r²SCAN predicts that an O atom (bonded to 1 In, 1 Ga and 2 Zn; 2.90 Å from the defect) at interstitial H (charge -1; as H on metal; nearest metals Zn at 1.6 Å, Zn at 1.7 Å, Ga at 2.5 Å, Zn at 2.5 Å and Ga at 3.0 Å) in amorphous In-Ga-Zn-O (In:Ga:Zn = 2:1:3) (remark: not checked against measurements; a learned potential made the glass; usually not the lowest form at this charge; without the cell's charged background, about 0.2 eV higher per unit of positive charge; with the core hole its sign may differ) has an initial-state O 1s binding-energy shift (relative to its element's mean in the defect-free film) of 1.05 eV and an initial-state O 1s binding-energy shift (relative to the same atom without the defect) of 0.34 eV.

RPBE//rev-vdW-DF2 gives CHCCH_ads on iridium (100) (remark: the same calculation in rev-vdW-DF2 missed its lab check) a formation energy (against CH4(g) and H2(g)) of 3.69 eV.

RPBE on r2SCAN+rVV10 geometries gives a shorted Hf$_{0.5}$Zr$_{0.5}$O$_2$-based FeCAP (Pca21 phase, (111) orientation) with Ir(111) electrodes (6 cation planes thick, ordered alloy, fcc Ir strained to fit the film, abrupt single-domain model, polarization counted from cubic fluorite, with 1/2 N added for each outermost cation at its top interface, at the top electrode) (remark: the same calculation in r2SCAN+rVV10 missed its lab check; includes any change in the interface's bonding) a change in the electron barrier on polarization switching (pointing away from the electrode minus toward it) of 0.48 eV.

PBEsol predicts that the band of the O-H stretch of OH bonded to Al (2 modes per cell) at the reacting site before the step Al-O-H* + Hf(NMe2)4 → Al-O-Hf(NMe2)3* + HNMe2 (earlier: AlMe3 monomer binds at O-H and loses Me as CH4, then H2O replaces the grafted group's Me with OH, releasing CH4 (twice)) on α-cristobalite SiO2(101) with 4.9 single silanols per nm² (1.6 nm² cell) (remark: not checked against measurements; rough, from few k-points) has an infrared intensity (per cell, summed over both in-plane directions) of 68 km/mol.

r2SCAN+rVV10 predicts that a nearest-neighbor N_Se–N_Se pair on opposite sides of a free-standing 2H-MoSe$_2$ monolayer has a most stable charge with Fermi level in mid gap of 0.00 e.

BEEF-vdW on rescaled rev-vdW-DF2 geometries gives the Ir_Co defect 4.1 Å beneath the Al/Co-terminated (110) surface of CoAl (remark: the same calculation in rev-vdW-DF2 missed its lab check on pure metals) a substitution energy (Ir taken from solid Ir, Co returned to ferromagnetic solid Co) of -0.61 eV.

PBEsol gives Mo occupying W sites at the (211) twin boundary of C11b WSi$_2$ (area per solute atom of 0.85 nm²) (remark: not checked against measurements) a segregation energy from a substitutional site in bulk WSi2 (negative if bound) (most stable site) of -0.03 eV.

HSE06 on r2SCAN+rVV10 geometries gives zinc blende ZnO with Na on 8.33% of the cation sites and Y on 8.33% of the cation sites (stress-free, one quasi-random Zn40Na4Y4O48 cell) (remark: this method missed its lab check) a calculated band gap (counting any defect levels) of 2.60 eV.

DD-PBE0 on HSE06 geometries gives the N-N pair (N$_{O}$–N$_{O}$) in monoclinic ZrO$_2$ (charge -1, spin 1/2, on the O site with 4 Zr at a mean 2.21 Å and the O site with 4 Zr at a mean 2.21 Å, about Ci symmetry, nucleus: Zr with 6 O at 2.05 to 2.30 Å and 1 N at 2.18 Å, 2.18 Å from the atom with the most spin, mean of 2 alike) (remark: this charge is never the stable one) a quadrupole coupling eQVzz/h of ⁹¹Zr of -22.2 MHz and a net spin on the atom (in its Voronoi cell) of 0.009 electrons.

rev-vdW-DF2 gives the saddle-point configuration for an inward O hop at the W(110) surface (end states: most stable surface site and most stable subsurface site down to 2.15 Å, moving atom: the most weakly adsorbed of 6 O per cell (10.5 nm⁻²), others remain adsorbed) (remark: the saddle leads to a state with another adatom moved) a height of O above the clean surface's top atoms of -0.26 Å, a distance from O to the nearest W of 1.97 Å, a distance from O to the nearest O of 2.38 Å, a distance from O to the nearest other O of the layer of 2.38 Å and a Bader charge of O of -1.20 e.

LAK on r2SCAN geometries predicts that an In atom (bonded to 6 O; 3.50 Å from the defect) at an O vacancy (charge +2; the missing O was bonded to 1 In and 2 Ga; nearest metals Ga at 2.1 Å, In at 2.1 Å, Ga at 2.6 Å, Ga at 3.0 Å and In at 3.5 Å) in amorphous In-Ga-Zn-O (In:Ga:Zn = 1:4:1) (remark: such values missed their lab check, which had only other elements; a learned potential made the glass) has a quadrupole coupling C_Q of ¹¹⁵In of 174 MHz.

binary-encounter-Bethe (BEB) theory on G0W0 levels//ωB97X-D3(BJ) gives gaseous GeEtCl3 (name: trichloro(ethyl)germane) (remark: not checked against measurements) an electron energy at the peak of the ionization cross section of 69 eV.

transition-state theory with Eckart tunneling on r2SCAN-D4//ωB97X-D3(BJ) predicts that the gas-phase abstraction Ru(cymene)(chd) + OH → Ru(cyclo[CH2CHCHCHCHCH])(cymene) + H2O (chd: 1,3-cyclohexadiene, cymene: p-cymene) (remark: not checked against measurements; overstated, as the saddle lies below the reactants) has a log10 of the rate constant in cm³ molecule⁻¹ s⁻¹ (100 °C, high-pressure limit) of -9.4, a log10 of the rate constant in cm³ molecule⁻¹ s⁻¹ (200 °C, high-pressure limit) of -9.9, a log10 of the rate constant in cm³ molecule⁻¹ s⁻¹ (300 °C, high-pressure limit) of -10.4 and a log10 of the rate constant in cm³ molecule⁻¹ s⁻¹ (400 °C, high-pressure limit) of -10.7.

HSE06 gives a C vacancy with added 2 H near the interface of nitrided SiO2 on the polar faces of 4H-SiC (d = 3.8 Å into 4H-SiC, interface 1, 4H-SiC (0001) (Si face)/nitrided SiO$_2$) (remark: one site in one model) a net spin moment (charge state -2) of 0.00 μB.

DD-r2SCAN gives the Y-Y pair (Y$_{Zr}$–Y$_{Zr}$) in ZrSiO$_4$ (#141) (most favourable atomic arrangement for each defect charge) (remark: the spin is unsure; the supercell may bias an open shell's anisotropy; not checked against measurements) a slope of the formation energy with tensile biaxial strain in the (001) plane (charge 0) of -370 meV/%, a slope of the formation energy with tensile strain under uniaxial stress along [100] (charge 0, minimum over orientations) of -236 meV/% and a slope of the formation energy with tensile strain under uniaxial stress along [100] (charge 0, maximum over orientations) of -116 meV/%.

rev-vdW-DF2 predicts that NiCl$_2$/Si-terminated NiSi$_2$(111) with an Cl precoverage of 8.7 nm⁻² (cell cross-section 1.15 nm^2) (remark: this method missed its lab check on clean surfaces; the surface itself rearranges) has an adsorption energy (negative if bound) of -0.91 eV.